Calculated properties

Within r²SCAN, a neutral Sn vacancy in MnAuSn (F-43m) (Sn-rich) is found to have a ΔEf without atomic relaxation of 2.45 eV and a change in total magnetization of 0.9 μ_B. Within r²SCAN, a neutral Se vacancy in Zn4B6O12Se (I-43m) (Se-rich) is found to have a ΔEf without atomic relaxation of 4.90 eV and a change in total magnetization of 0.0 μ_B. A neutral missing H atom (VH) in ZrNiH3 (No. 63) (8f (0, 0.31, 0.5), under hydrogen-rich growth conditions) was studied in r²SCAN, where its ΔEf without atomic relaxation equals 0.65 eV and its change in total magnetization equals 0.0 μ_B. A neutral missing La atom (VLa) in LaNi3 (No. 166) (6c site (0, 0, 0.14), under La-rich conditions) was studied in r²SCAN, where its ΔEf without atomic relaxation equals 2.55 eV and its change in total magnetization equals 2.7 μ_B. A neutral missing Ge atom (VGe) in orthorhombic Cu2ZnGeS4 (μ_Ge at the Ge-rich limit) was studied in r²SCAN, where its ΔEf without atomic relaxation equals 3.86 eV. A neutral missing In atom (VIn) in CuAu-I InAlAs2 (μ_In at the In-rich limit) was studied in r2SCAN+rVV10, where its ΔEf without atomic relaxation equals 4.30 eV. Within r²SCAN, a neutral missing Ca atom (VCa) in Ca6Ni2Ag (No. 71) (8l site at (0, 0.3, 0.22), under Ca-rich conditions) is found to have a ΔEf without atomic relaxation of 1.55 eV. Within r²SCAN, a neutral missing Li atom (VLi) in aluminogermanate sodalite Li4Al3Ge3O12I (μ_Li at the Li-rich limit) is found to have a ΔEf without atomic relaxation of 5.35 eV. A neutral missing O atom (VO) in orthorhombic La2Ti2O7 (No. 36) (4a site (0, 0.38, 0.81), O-rich conditions) was studied in r²SCAN, where its ΔEf without atomic relaxation equals 6.45 eV and its change in total magnetization equals 1.8 μ_B. A neutral missing La atom (VLa) in Ni3Sn-type La3Al (No. 194) (μ_La at the La-rich limit) was studied in r²SCAN, where its ΔEf without atomic relaxation equals 1.49 eV. Within r²SCAN, a neutral missing Li atom (VLi) in β-Li3TaO4 (8f (0.19, 0.12, 0.89), under lithium-rich growth conditions) is found to have a ΔEf without atomic relaxation of 5.72 eV and a change in total magnetization of 1 μ_B. A neutral missing Nb atom (VNb) in Li4TaNb3O12 (No. 146) (3a site (0, 0, 0.86), Nb-rich conditions) was studied in r²SCAN, where its ΔEf without atomic relaxation equals 19.65 eV and its change in total magnetization equals 1 μ_B.